DFT results

NpTlCl6 (space group #163) by r2SCAN+rVV10 -> effective density of states for holes at T = 300 K 3.1e+19 per cm³, energy separation to the next valence band of the same spin 0.11 eV, absolute VBM↑–VBM↓ separation 0.66 eV
Al6CuPd5 (space group #65) by r2SCAN -> wavelength of the reflectance dip 550 nm, dip reflectivity R_dip 25 %
GaPd2Mg (space group #225) by r2SCAN -> modulus of rigidity (G) 35.3 GPa, Young's modulus of elasticity 97.5 GPa, Poisson ratio 0.38, mass per unit volume 8.56 g cm⁻³, B 135 GPa, universal anisotropy index (5G_V/G_R + K_V/K_R − 6) 4.5
K3Ce3HfS8 (space group R-3m) by r2SCAN+rVV10 shifted to the HSE06 gap -> long-wavelength limit of the optical refractive index n_∞ 2.04, high-frequency dielectric constant 4.14, index of refraction at 589 nm 2.10, zero-frequency electronic birefringence Δn(0) 0.146, birefringence Δn at 589 nm 0.175, photon energy at which the direct absorption coefficient reaches 1 μm⁻¹ 2.82 eV
Pt2LiNa2O6 (space group #12) by r2SCAN -> formation energy per atom -1.22 eV atom⁻¹
W2Mn2Ca3O12 (space group #1) by r2SCAN+U -> K_0 143 GPa
C13H3BBr6F2N2S (space group P-1) by r2SCAN+rVV10 -> closest C–H contact distance 1.08 Å, closest C–N contact distance 1.34 Å, shortest C–C distance 1.36 Å, closest B–F contact distance 1.38 Å, closest C–S contact distance 1.72 Å, closest C–Br contact distance 1.84 Å
Au2CuY3 (space group #164) by r2SCAN -> unscreened Drude plasma energy 4.47 eV, minimum Drude plasma frequency over polarization directions 4.32 eV, lowest-energy plasmon 12.01 eV, −ε_1/ε_2 at 633 nm 0.72, solar absorptivity of the opaque material 38 %, visible light transmission (VLT) through a 10 nm film 57 %